Crystal; Symmetry; System; Functional; Remark; Result
Ti2Mo3Si4; P21/c; (010) face, 13.2 Å thin film; HSE12s+SOC; doubtful: it includes the strain energy of another functional's geometry; surface energy per unit area 2.30 J/m2
silicon monosulfide; Imma; -; GW (G0W0 from r2SCAN); -; theoretical E_gap 1.32 eV
Sr2AgAuO4; C2/m; neutral fluorine in an interstitial position, 24-atom cell, μ_i = μ_i(pure element); PBEsol; -; defect formation enthalpy ΔH_f -1.21 eV
Mg14CuAl; P-6m2; neutral aluminum self-interstitial, 48 atoms/cell; HSE06; -; DOS near E_F (about ±0.4 eV) 0.325 states/eV per atom
Y3Zr3TaN8; R-3m; neutral yttrium self-interstitial, 60 atoms/cell; r2SCAN; -; greatest distance moved by any host atom 0.106 angstrom
aluminium niobate; P2/c; magnesium substitutional on aluminum, 1 of 8 replaced; r2SCAN+rVV10; -; "net spin magnetisation per cell 0.970 Bohr magnetons; largest on-site spin moment 0.060 Bohr magnetons"
chalcopyrite zinc tin arsenide; -; nickel substitutional on zinc, 1 of 8 replaced; LDA; doubtful: the moment doesn't fit the electron count, so bands are partly filled on this k-mesh; "net spin magnetisation per cell 0.627 Bohr magnetons; largest on-site spin moment 0.261 Bohr magnetons"
Hf3GeCN; P-3m1; oxygen substitutional on nitrogen, x_O = 25%; LDA; -; DOS near E_F (about ±0.4 eV) 0.333 states/eV per atom